Calculated properties

At the r2SCAN+rVV10 level, one H2O molecule in amorphous GeS2 (remark: not checked against measurements; a learned potential made the glass; in some cells a lower path may be missing, or what the saddle joins is unconfirmed, or the barrier is only a lower bound for its path, or one of the path's saddles is unconfirmed, so the barrier may be too low, or the top is approximate, as no saddle converged) shows a gas permeation barrier, taken as the maximum insertion energy along the easiest path through the glass with respect to the free gas (median of 5 supercells) of -0.09 eV, a ZPVE-corrected permeation energy barrier (top of the easiest percolation path through the glass, free gas taken as zero, median over 5 cells) of -0.02 eV, an overall diffusion barrier along the optimal minimum-energy path (MEP) through the glass, referenced to the lowest-energy site (5-cell median) of 0.54 eV and an E_diff incl. ZPE (top of easiest path through the glass vs. lowest site, median of 5 cells) of 0.52 eV.